Simulation summary

Crystal	Space group	Case	Theory	Result
SrCa4CdSe6	C2/m	-3.6% biaxial strain in the (010) plane, other dimensions held	r2SCAN	mean distance to the nearest neighbour 2.829 Å; shortest distance from Se to its first shell of neighbours 2.718 Å; longest distance from Se to its first shell of neighbours 2.993 Å
Rh2Ni2Mg3In	Fmmm	+3% biaxial strain in the (100) plane, other dimensions held	r2SCAN	mean distance to the nearest neighbour 2.707 Å; shortest distance from Rh to its first shell of neighbours 2.707 Å; longest distance from Rh to its first shell of neighbours 2.734 Å
Y2CoGa3	Cm	on the lattice of Y2CoSn3	r2SCAN	mean distance to the nearest neighbour 2.676 Å; mean distance from the Ga site to its first shell of neighbours 2.513 Å
ZnTl2SnAs4	I-42m	on the lattice of ZnTl2SnP4	r2SCAN	mean distance to the nearest neighbour 2.458 Å; mean distance from the As site to its 4 nearest neighbours 2.534 Å